With DFT (PBEsol), we obtain for defect chalcopyrite cadmium gallium selenide (ε$_{biax}$ = -1% in the (001) plane) a hole effective mass (harmonic mean over directions) of 0.263 m_e, an E(ε) − E(0) of 0.781 meV per atom and an average of the two in-plane principal stresses (tension taken as positive) of -0.431 GPa.
With mBJ, we obtain for Ba$_{2}$ZrSnO$_{6}$ (space group P4/mmm) a hole effective mass (harmonic mean over directions) of 1.775 m_e.